First-principles data

formula	space group	theory	volume per atom [Å3/atom]
monoclinic BaY2O3	C2/m	HSE06	16